t-phase HfO$_{2}$ (P42/nmc) with 6.25% Nd (cation-site basis) and 1.56% compensating O vacancies (O-site basis), lattice-matched to the polar phase's (111) plane under -2% biaxial strain, own minimum-energy orientation, cation disorder from a single Hf$_{30}$Nd$_{2}$O$_{63}$ SQS / r2SCAN+rVV10 (remark: the tetragonal cell is distorted, and is tetragonal only on average) / mean Born effective charge of Nd: 4.12 e / mean Born effective charge of Hf: 5.22 e / mean Born effective charge of O: -2.62 e
polar orthorhombic (Pca21) HfO$_{2}$ with Nd on 6.25% of the cation sites and compensating vacancies on 1.56% of the O sites, zero stress, one Hf$_{30}$Nd$_{2}$O$_{63}$ special quasirandom structure (SQS) / r2SCAN+rVV10 / mean Born effective charge of Nd: 4.15 e / mean Born effective charge of Hf: 5.18 e / mean Born effective charge of O: -2.60 e